Simulation summary

Within hybrid DFT (HSE06), N on the O site neighboring Sc on the Hf site in hafnium oxide (HfO<sub>2</sub>) (Pca2<sub>1</sub>, #29) (charge +1, spin 1/2, on the O site with 3 Hf at a mean 2.10 Å, about C1 symmetry, nucleus: O with 1 N at 1.39 Å, 2 Hf at 2.20 to 2.41 Å and 1 Sc at 2.27 Å, 1.39 Å from the atom with the most spin) (remark: the electron may be partly the host's own) is found to have an isotropic hyperfine parameter a for ¹⁷O of -11.6 MHz, a ¹⁷O dipolar hyperfine coupling T (A∥ = a<sub>iso</sub> + 2T) of -22.4 MHz, a nuclear quadrupole coupling constant of ¹⁷O of -11.3 MHz, an asymmetry parameter η of 0.49, a spin density integrated over the atom's Voronoi cell of 0.121 electrons and a site-projected net spin of s character (PAW sphere) of 0.002 electrons.
La on Al's site next to Zn on Al's site in α-Al2O3 (R-3c) (charge 0, spin 1/2, about C1 symmetry, nucleus: O with 3 Al at 1.85 to 1.97 Å, with the most spin) was studied in PBEsol on HSE06 geometries, where its isotropic hyperfine parameter a for ¹⁷O equals -39.7 MHz, its ¹⁷O dipolar hyperfine coupling T (A∥ = a<sub>iso</sub> + 2T) equals -70.8 MHz, its nuclear quadrupole coupling constant of ¹⁷O equals -5.81 MHz and its spin density integrated over the atom's Voronoi cell equals 0.441 electrons.